Calculated properties

1. interstitial O at the asymmetric 53° grain boundary (12 -10 -2 3)/(-4 -6 10 13) in hcp Ru, site ranked 1 of 161 from the most stable by a learned potential, 0.77 solute atoms per nm²: PBEsol (remark: not checked against measurements) solute energy relative to that at its most favourable site in bulk Ru (negative values indicate a segregation tendency) -2.66 eV